At the r2SCAN+U level, Fe3(BO3)F3 (P6_3/m) shows a formation energy of -2.28 eV/atom.